Calculated properties

When a selenium-on-nitrogen substitution (next to 4 Hf and 2 Nb) in Hf3NbN4 (#221) (25% Se) is calculated with LDA, the electronic density of states near the Fermi level (within about 0.4 eV) is 0.461 states/eV per atom.